Calculated properties

Fe3Ge (Pm-3m)
functional: PBEsol+DMFT
largest screened d-shell local moment in the paramagnetic phase: 1.748 Bohr magnetons
max. instantaneous d moment: 2.309 Bohr magnetons